Calculated properties

With DFT-r2SCAN, we obtain for a (01-1)-oriented Al₃Fe₃Sn₂ surface (space group No. 2) a workfunction of 4.3 eV.
With DFT-r2SCAN, we obtain for Bi₂O₆Sr (space group No. 162) a r2SCAN electronic dielectric constant of 4.05.
Calculations on a dilute Ge impurity in ε-cobalt monosilicide with DFT-r2SCAN yield an enthalpy of dissolution per Ge atom of 0.15 eV, a solution energy of Ge at the solubility limit of 0.36 eV and a misfit volume of Ge of 2.8 Å3.
With DFT-HSE06, we obtain for zinc-blende ZnSe (space group No. 216) a calculated minimum direct band gap of 2.33 eV and a ρ of 5.17 g/cm^3. In the lab, it shows a band gap of 2.58 eV (298 K) and a density of 5.27 g/cm³ (300 K).
Calculations on a (001)-oriented double perovskite strontium magnesium tungstate surface (space group No. 87) with r²SCAN+rVV10 (remark: from the mean of two faces 1.6 eV apart) yield an E_vac − E_VBM (semilocal DFT) of 5.61 eV and a χ (semilocal DFT) of 2.16 eV.
With DFT-r2SCAN, we obtain for GaO₆Sc₃ (space group No. 148) (spin-paired calculation) a ρ of 4.39 g/cm^3 and a cohesive energy (E_coh) of 6.60 eV per atom.
Calculations on a (110)-oriented Au₂Lu surface (space group No. 139) with DFT-r2SCAN yield a surface energy γ of 1.1 J m-2.
Calculations on GeIn₂Se₄ (space group No. 23) with r²SCANh yield a magnetic moment per atom of 0.0 μB/atom.
Calculations on Cu₁₅Ga₁₆LiS₁₆Te₁₆ (space group No. 1) with r²SCANh yield a calculated energy gap of 1.7 eV.
Calculations on a (010)-oriented orthorhombic GaO₅ScSr₂ surface with DFT-r2SCAN yield a surface energy γ of 1.3 J m-2.
Calculations on a (111)-oriented Ir₇Tc surface (space group No. 225) (sites: 1) with RPA, on RPBE's structures yield a RPA adsorption energy of H₂O of -0.73 eV, a RPA adsorption energy of NH₃ of -1.25 eV and a random-phase approximation (RPA) relative adsorption energy ΔE_ad(H₂O) − ΔE_ad(NH₃) of 0.52 eV.
With PBE0, we obtain for CaPdF6 (space group R-3) a magnetic moment per atom of 0.0 μB/atom.
With r²SCAN+rVV10, we obtain for HgSn3SbAs (space group P21/m) a formation energy per atom of 0.0 eV per atom.
With DFT-r2SCAN, we obtain for the (112) surface of La3Cu4Ge4 (space group Immm) a surface energy γ of 1.2 J m-2.
With r²SCAN+rVV10, we obtain for F₅Na₂V (space group No. 14) a ρ of 3.21 g/cm^3, an energy above the lowest-energy combination of other phases of 0 meV per atom and a cohesive energy (E_coh) of 4.66 eV per atom.
With DFT-r2SCAN, we obtain for a (001)-oriented LiMg₆O₈Sc surface (space group No. 123) a surface energy γ of 1.0 J m-2.